First-principles data

Task: estimate the r²SCAN ΔSCF result for the nearest metal to an H on metal at interstitial H (charge -1) in amorphous indium-zinc oxide (1:2 In:Zn) (remark: not checked against measurements; a learned potential made the glass; most sites probably have a lower form).
Answer: In 3d binding energy shift scatter (1σ, 4 sites where the selected atom is In) 0.19 eV

Task: estimate the ωB97M-V/C-PCM//B3LYP-D4 with no outer waters result for the aqueous equilibrium [Ge(H2SiO4)(OH)4]²⁻ + H4SiO4 ⇌ [Ge(H3SiO4)2(OH)4]²⁻ (ligand, in any protonation state: silicate) (remark: not checked against measurements, and ωB97M-V/SMD's mean absolute error on binding constants is 9.3 log units).
Answer: log10(Keq) at T = 25 °C 7.1

Task: estimate the HSE06-D3//r²SCAN+rVV10 result for NF3 on non-crystalline HfO2 with 6.7 F per nm² (coverage 0.84 per nm², reacted: split into NO (with O from the surface, unbound) and 3 × F (on Hf), 3 F-N bonds opened) (remark: not checked against measurements; one small patch, and a learned potential made the glass; the surface is metastable, as it has a lower form; other products may be lower).
Answer: ΔE_ads, reactive, from the gas phase (exothermic < 0) -4.67 eV

Q: What does r²SCAN + one-dimensional multiphonon theory with HSE06 coupling give for the Mg(Si)-Be(Si) associate in 4H-silicon carbide (on the hexagonal site of Si and the hexagonal site of Si, net spin 1 μB at charge -1 and 0 μB at charge -2, in a metastable form at charge -2) (remark: the spin is unsure; other routes probably dominate; such values missed their lab check badly, and real capture can be far faster)?
A: The hole-capture cross section of the -2 charge state at room temperature, direct multiphonon process is 6.5e-16 cm².

Q: What does DFT (r2SCAN) give for an In atom (bonded to 5 O; 3.14 Å from the defect) at interstitial H (charge -1; as a hydroxyl; nearest metals Zn at 2.4 Å, In at 2.8 Å, In at 2.9 Å, In at 3.0 Å and In at 3.1 Å) in amorphous indium-zinc oxide (2:1 In:Zn) (remark: not checked against measurements; a learned potential made the glass; metals trap two of the electrons, and in HSE06 such forms are almost never as stable as charge +1; without the cell's charged background, about 0.2 eV higher per unit of positive charge; with the core hole its sign may differ)?
A: The In 1s binding energy shift without final-state effects, relative to the In average in the defect-free film is 0.22 eV and the In 1s binding energy shift without final-state effects, relative to the same atom in the absence of the defect is -0.23 eV.

Task: estimate the transition-state theory with Eckart tunneling on r²SCAN-D4//ωB97X-D3(BJ) result for the protonolysis reaction HfCl4 + (CH3)2NNH2 → Hf(CH3N(CH3)NH)Cl3 + HCl in the gas phase (remark: the same calculation in ωB97M-V missed its lab check on rates).
Answer: log10 rate constant (cm3 molecule-1 s-1, 100 °C, high-P limit) -16.7, log10 rate constant (cm3 molecule-1 s-1, 200 °C, high-P limit) -16.3, log10 rate constant (cm3 molecule-1 s-1, 300 °C, high-P limit) -16.0 and log10 rate constant (cm3 molecule-1 s-1, 400 °C, high-P limit) -15.7

Q: What does CCSD(T)//ωB97X-D3(BJ) give for the gas-phase dissociative electron attachment e⁻ + SiCl2(OSiMe3) → SiCl(OSiMe3) + Cl⁻ (remark: not checked against measurements)?
A: The 0 K thermochemical threshold energy is -0.79 eV.

Task: estimate the DFT (LDA) result for polar orthorhombic (Pca21) HfO2 with La on 6.25% of the cation sites and compensating vacancies on 1.56% of the O sites ((001) film at 0% biaxial strain, one quasi-random Hf30La2O63 cell, uniform polarization reversal with oxygen crossing the cation planes, through Pbcm) (remark: not checked against measurements).
Answer: polarisation switching barrier 152.9 meV per formula unit, relative energy of the reversed state (initial state = 0, dopants not redistributed) 4.8 meV per formula unit and spontaneous polarization Ps (half the switched charge along c) 66.3 μC/cm²

Task: estimate the HISS result for an O(i) center in beta-gallium oxide (net spin 0 μB at charge 0 and 1 μB at charge -1, in a metastable form at charge 0) (remark: a lower electronic state was found; one charge is never the lowest (negative U); one vibration describes it poorly; the host also self-traps holes; such values missed their lab check).
Answer: luminescence band width at 0 K for capture of a hole by the defect with charge -1 0.49 eV

Task: estimate the harmonic transition-state theory on rev-vdW-DF2 result for the reaction Al(CH3CH(CH2)CH3)2(Cp)* → Al(CH3CH(CH2)CH3)2* + (Cp)* on Al/Cu-terminated θ-CuAl2(101) (remark: this method missed its lab check on barriers; only an estimate, as no saddle converged).
Answer: decadic logarithm of the forward rate coefficient in s⁻¹ at 200 °C 8.6, decadic logarithm of the forward rate coefficient in s⁻¹ at 300 °C 9.3, decadic logarithm of the forward rate coefficient in s⁻¹ at 400 °C 9.8, common logarithm of the rate constant of the back reaction in s⁻¹ per site, at 300 °C and unit coverages 6.5 and log10 of the reactive uptake coefficient per gas-surface collision at T = 300 °C 0.0

Task: estimate the r²SCAN on HSE06 geometries result for Al on Si's site next to Si on Hf's site in HfSiO4 (I41/amd) (charge 0, spin 1/2, about C1 symmetry, nucleus: Si with 6 O at 1.78 to 1.93 Å and 1 Si at 2.62 Å, part of the defect, 1.78 Å from the atom with the most spin) (remark: a lower, rearranged state exists).
Answer: integrated spin magnetization in the atom's Voronoi volume -0.007 electrons

Task: estimate the DFT (r2SCAN) result for Cl on P's site in zinc-blende GaP (F-43m) (net spin 1 μB at charge +1 and 0 μB at charge 0) (remark: one charge is never the lowest (negative U); one vibration describes it poorly; from an extrapolated curve; such barriers missed their lab check, and real ones can be far lower).
Answer: classical activation energy for hole capture at charge 0, from the CC diagram 0.01 eV

Task: estimate the HSE06//r²SCAN+rVV10 result for the reaction H(g) → H(surface) on initially bare rutile SnO2(110), after adsorbing 4.7 H per nm² (1.29 nm² cell) (remark: not checked against measurements; a rebuilt layer, which a real surface needn't reach; electrons probably enter the slab's conduction band, so it's sensitive to the cell and method; its electronic state is in doubt; sensitive to the slab's thickness).
Answer: average reaction energy from zero to this coverage -3.09 eV

Q: What does rev-vdW-DF2 on r²SCAN+rVV10 geometries give for one HCl molecule in SiO2 glass of ordinary density modelled by the bond-switching method (at one cell's bottleneck, in a ring of 7 Si and 7 O atoms, centred 2.27 Å from the nearest atom of the undisturbed glass, closest contact H to O 1.92 Å) (remark: not checked against measurements; the glass is a bond-switching model; the top is approximate, as no saddle converged)?
A: The activation energy of permeability (peak of the lowest-barrier path across the glass, gas-phase reference) is 1.09 eV and the diffusion energy barrier ΔE_diff (top of the easiest pathway through the glass, with the lowest-energy site as zero) is 1.35 eV.

Q: What does PBEsol on r²SCAN geometries give for a Sb(Ta) center in tantalum (Im-3m) (remark: not checked against measurements)?
A: The dissolution energy of Sb, referenced to bulk Sb is -0.21 eV.

Task: estimate the RPBE//rev-vdW-DF2 result for Ni(acac)2 adsorbed on Al/Ni-terminated NiAl(110) precovered with 7.3 CH3 per nm² (1.64 nm² cell, acac: acetylacetonate) (remark: a rough estimate, and no saddle).
Answer: adlayer penetration energy, referenced to the gas-phase molecule 2.51 eV

Task: estimate the DFT (PBEsol) result for Ag migration along a Σ3 [1-10](111) symmetric tilt boundary of bcc-Mo (remark: the same calculation in r2SCAN missed its lab check).
Answer: migration energy of the substitutional silver–molybdenum vacancy complex along [1-10] 1.27 eV, migration energy of the substitutional silver–molybdenum vacancy complex along [11-2] 1.27 eV, barrier to silver migration by an interstitial or interstitialcy mechanism along [1-10] 1.35 eV and barrier to silver migration by an interstitial or interstitialcy mechanism along [11-2] 1.35 eV

Task: estimate the PBE0-D3(BJ)/SMD//B3LYP-D4 result for Si(NHSiH3)(OH)2-NHSiH3 + HO2⁻ (O-O intact) in aqueous solution, Si-N bond cleavage (silicon nitride cluster model) (3 further explicit waters, etchant at 1 mol/L, associative path) (remark: this method missed its lab check).
Answer: ΔG(separated reactants → product complex) at 25 °C -24.2 kJ/mol

Q: What does DFT (r2SCAN) give for Ag impurity at the fcc Rh Σ9 (221)[1-10] symmetric tilt GB (substituting for Rh, 2.31 solute atoms per nm²)?
A: The nearest-neighbour Ag–Rh spacing (minimum) is 2.69 Å, the net Bader charge of the Ag solute atom is 0.07 e and the extra boundary-normal displacement of the grains compared with the clean boundary (positive = expansion) is 0.06 Å.

Q: What does hybrid DFT (HSE06) give for a Rh(In) center in cubic indium oxide (charge +1, spin 1/2, on the In site with 6 O at a mean 2.18 Å, about Ci symmetry, nucleus: O with 1 Rh at 1.99 Å and 3 In at 2.22 to 2.29 Å, 1.99 Å from the atom with the most spin, mean of 2 alike)?
A: The local p-channel spin population (PAW-sphere projection) is 0.046 electrons.

Q: What does DFT (r2SCAN) give for interstitial oxygen near the interface between amorphous HfO2 and the underlying amorphous In2O3 (3.4 Å into the amorphous HfO2 from interface 2, bonded to 3 Hf + 1 O at charge 0, bonded to 3 Hf at charge -2, Fermi level at the VBM of amorphous In2O3, against O2 molecules) (remark: one site in one model; its depth differs with its charge; not checked against measurements)?
A: The ΔHf (q = -2) is 4.05 eV.

Q: What does DFT (r2SCAN) give for an ordered alloy with Ge on 1 of 8 Ga sites in gallium arsenide (F-43m) (neutral Ga7GeAs8 cell of symmetry F-43m, in shear on (111) along [11-2], other stresses relaxed)?
A: The separation of the gallium–arsenic neighbours most extended by the load when sheared to 38.5% strain is 2.570 Å, the separation of the gallium–arsenic neighbours most extended by the load when sheared to 42% strain is 2.575 Å, the separation of the gallium–arsenic neighbours most extended by the load when sheared to 45.5% strain is 2.586 Å and the separation of the gallium–arsenic neighbours most extended by the load when sheared to 49% strain is 2.595 Å.

Task: estimate the LDA on r²SCAN+rVV10 geometries result for a free-standing (100) slab of tetragonal (P42/nmc) Hf0.5Zr0.5O2 with 8 cation layers (indexed on a 3.6 × 3.6 × 5.2 Å cell, Hf and Zr in alternate planes, with 3 HF taken up on each face per 37 Å² cell) (remark: not checked against measurements).
Answer: E_rel of the parent crystal (reference: bulk monoclinic P21/c) 84.5 meV per cation

Task: estimate the r²SCAN+rVV10 result for a lone Bi ad-atom directly on GaN(10-10), with no layer in between (unreacted with the surface) (remark: this method missed its lab check).
Answer: adsorption energy relative to the isolated gas-phase atom (positive = exothermic) 2.10 eV